Within r²SCAN+rVV10, the (001) surface of tetragonal (P42/nmc) HfO2 (indexed on the primitive cell, bare, lowest termination found) (remark: not checked against measurements) is found to have a surface energy of 1.78 J/m². Within r²SCAN+rVV10, the (011) surface of antipolar orthorhombic (Pbca) ZrO2 (long axis a, with water at a chemical potential of -1.5 eV from a free molecule's energy at 0 K, lowest termination found) (remark: this method missed its lab check) is found to have a surface energy of 1.65 J/m². the (101) surface of rutile (P42/mnm) SnO2 (bare, lowest termination found) was studied in r²SCAN+rVV10 (remark: not checked against measurements), where its surface energy equals 1.93 J/m². Within r²SCAN+rVV10, the (210) surface of rock salt (Fm-3m) MgO (with water at a chemical potential of -1.0 eV from a free molecule's energy at 0 K, lowest termination found) (remark: this method missed its lab check) is found to have a surface energy of 1.02 J/m². Within r²SCAN+rVV10, the (100) surface of monoclinic (P21/c) Hf0.5Zr0.5O2 (with water at a chemical potential of -1.0 eV from a free molecule's energy at 0 K, lowest termination found) (remark: this method missed its lab check) is found to have a surface energy of 1.07 J/m². Within r²SCAN+rVV10, the (01-12) surface of α (corundum, R-3c) Al2O3 (bare, lowest termination found) (remark: not checked against measurements) is found to have a surface energy of 2.19 J/m². Within r²SCAN+rVV10, the (110) surface of cubic (fluorite, Fm-3m) CeO2 (with water at a chemical potential of -1.5 eV from a free molecule's energy at 0 K, lowest termination found) (remark: not checked against measurements) is found to have a surface energy of 1.44 J/m² and a water coverage of 0 H2O per nm².